Simulation summary

HP-SnPtLa by PBEsol + spin-orbit coupling -> phonon energy at 50% accumulation of the 77 K electrical resistivity 9.5 meV
Rh$_2$CuSe$_4$ (space group Fd$\bar{3}$m, No. 227) by DFT (r2SCAN) -> phonon energy at 50% accumulation of the 77 K electrical resistivity 9.6 meV
Sc$_6$SiS$_5$ (space group C2/m, No. 12) by DFT (r2SCAN) -> phonon energy at 50% accumulation of the 77 K electrical resistivity 20 meV
Ba$_3$Ge$_2$N$_2$ (space group P2$_1$/m, No. 11) by DFT (r2SCAN) -> phonon energy at 50% accumulation of the 77 K electrical resistivity 11 meV